DFT results

HSE06+D3(BJ) run on orthorhombic C4H3F2N (No. 61), at 1 GPa finished: calculated band gap = 4.61 eV
DFT-PBEsol run on monoclinic Co2Pd3Fe4 (No. 12) finished: magnetic moment = 1.70 μB/atom
DFT-PBEsol run on trigonal Fe3Ir2Ni5 (No. 156), -1.5% uniaxial strain along [0001] finished: lattice constant a = 2.584 Å, lattice constant c = 19.86 Å, density = 12.22 g/cm³, mean distance to the nearest neighbour = 2.454 Å, shortest distance from Ni to its first shell of neighbours = 2.413 Å, longest distance from Ni to its first shell of neighbours = 2.584 Å
DFT-PBEsol run on monoclinic Ti4MoSe8 (No. 12) finished: density of states within about 0.4 eV of the Fermi level = 0.627 states/eV per atom, spin polarisation near the Fermi level = -4.14 %, largest spin moment on one atom = 1.049 μB
DFT-r2SCAN run on orthorhombic LaZrNO2 (No. 74) (remark: doubtful) finished: electron effective mass = 0.78 m_e
PET-OMat-S (machine-learned potential) run on cubic TaNi3 (No. 221) finished: bulk modulus = 214 GPa
DFT-PBEsol run on orthorhombic SrV10O15 (No. 64), +3% uniaxial strain along [010], other dimensions held finished: mean distance to the nearest neighbour = 1.970 Å, shortest distance from O to its first shell of neighbours = 1.884 Å, longest distance from O to its first shell of neighbours = 2.214 Å
DFT-r2SCAN run on monoclinic MgCdB4 (No. 8) finished: calculated band gap = 0.00 eV